[PET-OMat-S (machine-learned potential)] Co-Ag-Cu-In compound Co3AgCu4In4 (P3m1): C11 = 153.3 GPa, C12 = 82.12 GPa, C13 = 87.66 GPa, C33 = 117.6 GPa, C44 = 16.26 GPa
[MACE-MPA-0 (machine-learned potential)] LaAu2Hg2 (I4/mmm): C11 = 45.48 GPa, C12 = 84.05 GPa, C13 = 47.61 GPa, C33 = 95.97 GPa, C44 = 12.92 GPa